rev-vdW-DF2 predicts that solid Sc(C12H19N2)(C5H5)2 (C12H19N2 has SMILES CC(C)N=C([N-]C(C)C)C1=CC=CC1) (molecular crystal, space group P21/c, 4 formula units per primitive cell, hypothetical packing copied from the Y analogue) has a mean Sc-N bond length of 2.206 Å, a mean Sc-C bond length of 2.512 Å, a nearest C–H distance between neighboring molecules of 2.67 Å, a smallest intermolecular H–H separation of 2.21 Å and a smallest intermolecular C–C separation of 3.62 Å.